zincblende ZnS [F-43m], neutral vacant Zn site, 32-atom cell; LDA (remark: doubtful: the moment doesn't fit the electron count, so bands are partly filled on this k-mesh); computed largest energy gap near the Fermi level: 2.137 eV; computed occupied-unoccupied gap: 0.000 eV [lab value: undoped ZnS (sphalerite, F-43m): band gap = 3.6 eV (at Γ)]
Li4ZrO4 (lithium zirconium oxide) [Cmcm]; PBE; computed largest energy gap near the Fermi level: 4.509 eV; computed occupied-unoccupied gap: 4.509 eV
HfZrSi2O8 [I-4m2], substitutional Ge on the Si site (site 2 of 2), 1 in 8; SevenNet-0 (machine-learned potential); ΔE_sub: 3.70 eV
rocksalt ZrN (001), 9.2 Å film; SevenNet-l3i5 (machine-learned potential); surface energy σ: 1.17 J m⁻²
zincblende AlAs (110) [F-43m], 10.1 Å film; LDA; CBM depth below vacuum: 4.81 eV [lab value: AlAs (zincblende, F-43m): electron affinity = 3.51 eV (298 K)]
trigonal Te [P3221], (10-11) surface, 5.3 Å film; LDA; surface energy σ: 0.45 J m⁻²
InGa2Al3N6 (indium gallium aluminum nitride) [P31m]; SevenNet-l3i5+D3(BJ) (machine-learned potential); average volume per atom: 11.6 Å³/atom
TaNb2N3 (tantalum niobium nitride) [P2_1/m], substitutional F on the N site (next to 3 Nb and 3 Ta), 16.7% F; r2SCAN; density of states N(E) averaged over approximately E_F ± 0.4 eV: 0.347 states/eV per atom
Cu [Fm-3m], (111) surface, 4.1 Å film; PBE+D3 (remark: doubtful: it includes the strain energy of another functional's geometry); surface energy σ: 2.07 J m⁻² [lab value: Cu (Fm-3m): mean surface energy = 1.67 J/m² (solid-vapour, used for boundary data at 1065 C)]
Ta3CrSe8 (tantalum chromium selenide), isolated sheet; MACE-MPA-0 (machine-learned potential); formation energy per atom: -0.72 eV/atom
LaRu2P2 (lanthanum ruthenium phosphide) [I4/mmm], (101) surface, 7.5 Å film; LDA; workfunction: 4.90 eV
CoAuSi4 (cobalt gold silicide) [R-3m], (11-20) surface, 5.9 Å film; PBE; workfunction: 4.83 eV